formula, space group, case, method, result
Ti2FeNi3ZnSn, R3m, "double counting: fixed, bands: pbesol, kelvin: 600", "PBEsol+DMFT at 600 K with a fixed double counting, paramagnetic", "paramagnet's gap by DMFT 0.0 eV; mass enhancement by DMFT 1.68; electronic heat capacity coefficient γ by DMFT, per formula unit 23.4 mJ/(mol K²); paramagnet's largest lasting local moment along one axis by DMFT 0.87 μB; largest instantaneous local moment along one axis by DMFT 1.88 μB"
MnSn2O6, P42/mnm, -, r²SCAN+U, energy of formation -1.89 eV per atom
BiFe3O6, P21/c, -, r²SCAN+U+rVV10, volume 11.4 Å³ per atom
NiGaO3, Ibca, -, r²SCAN+U, density 6.02 g/cm³; energy above competing phases 100 meV/atom
Sc3MgPtP5, Cmcm, -, r²SCAN+rVV10, volume 18.4 Å³ per atom
KNb2Fe4P4, I4/mmm, "double counting: fixed, bands: r2scan, kelvin: 600", r²SCAN+DMFT at 600 K with a fixed double counting, "magnetic ions' share of the states at the poorer edge of the gap by DMFT, taken as 0 if there is no gap or a wide band sets it 0.00 %"
GaSn2Sb, Pmn21, -, r²SCAN+rVV10, energy of formation -0.08 eV per atom
TiNbAs, Pnma, -, PBEsol+DMFT at 600 K with a fixed double counting, "magnetic ions' share of the states at the poorer edge of the gap by DMFT, taken as 0 if there is no gap or a wide band sets it 0.00 %"
La2Co3CuGe4, P-4m2, -, DFT-r2SCAN, net moment 0.00 μB per atom
Sc2Sn, P63/mmc, -, DFT-r2SCAN, volume 22.7 Å³ per atom
AgMnSbO4F2, P21/c, -, r²SCAN+U+rVV10, volume 12.0 Å³ per atom
Sr2YbH2Cl2F2, Cmce, -, DFT-r2SCAN, density 4.82 g/cm³; cohesive energy 4.20 eV/atom
K16LiV8Mn7H48, Fm-3m, -, r²SCAN+rVV10, computed band gap 0.00 eV
Ag2SeO3, P-3, -, r²SCAN+rVV10, net moment 0.00 μB per atom
Ba3In2Sb4, Pnma, no spin, DFT-r2SCAN, density 5.53 g/cm³; cohesive energy 3.28 eV/atom
LaRuF7, P21/c, -, r²SCAN+rVV10, density 5.33 g/cm³; energy above competing phases 2 meV/atom; cohesive energy 5.01 eV/atom